Simulation summary

Within AM05, a substitutional Ge impurity at the In site (GeIn) (next to 3 As and 1 P) in Al4As3In2P3 (space group P3m1) (1 in 8) (remark: doubtful: it includes the strain energy of another functional's geometry) is found to have a substitution energy E_sub of 0.8 eV.

Within SevenNet-0 (machine-learned potential), cementite (triiron carbide) (space group Pnma) is found to have a formation enthalpy of 0.0 eV per atom. As measured, Fe3C (Pnma) has a formation enthalpy of 25.104 kJ/mol (298 K).

Li substituting for Zn in NaZnP (space group P63/mmc) (1 in 8) was studied in DD-RSH-CAM (remark: doubtful: a missing or small moment may come from starting with too little spin, or none), where its calculated largest Eg near the Fermi energy equals 1.785 eV, its net spin magnetization integrated over the cell equals 0.000 μB and its maximum site-projected spin moment equals 0.000 μB.

GeOsSc(10-10) surface (space group P-62m) (18.0 Å film) was studied in DFT-HSE06, where its density of states within about 0.2 eV of the Fermi energy equals 0.194 states/eV per atom.

Within DFT-r2SCAN, AsIn5NP2Sb (space group Pm) (remark: doubtful: it includes the strain energy of another functional's geometry) is found to have a mixing energy relative to In5NAs3Sb and In5NP3Sb in the R3m structure of 2.152 meV/atom.

Within r2SCAN+rVV10, a neutral Cr-on-W antisite in WCrB (space group Pnma) (24-atom cell) is found to have a density of states within about 0.4 eV of the Fermi energy of 0.639 states/eV per atom.

BaS3Sn (space group Pnma) was studied in r2SCAN+D3(BJ), where its formation enthalpy equals -1.4 eV per atom.

Within DFT-r2SCAN, melilite-type Ge2MnOS6Sr2 (remark: not the ground state) is found to have a maximum site-projected spin moment of 4.339 μB.